Computed values

SevenNet-0 (machine-learned potential) run on SrAu3Ag2 (P6/mmm) finished: K0 = 74 GPa
PBEsol run on MgMnSn (P4/nmm) finished: K0 = 61 GPa
PBEsol run on Li2ZnBr4 (P-42m) finished: K0 = 14 GPa
PBEsol run on Nb2Pt3 (Immm) finished: K0 = 260 GPa
PBEsol run on TiIrRuSn (I-4m2) finished: K0 = 231 GPa
PBEsol run on Si2Ge3C (Imm2) finished: K0 = 100 GPa
PET-OMat-S (machine-learned potential) run on V6CuNi (Pm-3) finished: K0 = 173 GPa
PET-MAD-S 1.6+D3(BJ) (machine-learned potential) run on NaLi2AlF6 (R-3) finished: K0 = 69 GPa
MACE-MPA-0 (machine-learned potential) run on B5N2P2As (I-4m2) finished: K0 = 190 GPa
PET-OMAD-S (machine-learned potential) run on Ta4Zr2C3 (P3m1) finished: K0 = 184 GPa
MACE-MPA-0 (machine-learned potential) run on Cs2TeO4 (I4/mmm) finished: K0 = 32 GPa
PBEsol run on LaY4Ag (P4/mmm) finished: K0 = 45 GPa